{"compound": "Ag2BaSiF8", "space_group": "P2/m", "method": "DFT (r2SCAN)", "average QTAIM atomic volume of Ag [Å3]": 20.9, "average QTAIM atomic volume of Ba [Å3]": 24.7, "average QTAIM atomic volume of Si [Å3]": 2.3, "average QTAIM atomic volume of F [Å3]": 13.6}
{"compound": "Al11IrY", "space_group": "C2/m", "method": "DFT (r2SCAN)", "average QTAIM atomic volume of Y [Å3]": 16.5, "average QTAIM atomic volume of Ir [Å3]": 39.0, "average QTAIM atomic volume of Al [Å3]": 14.6}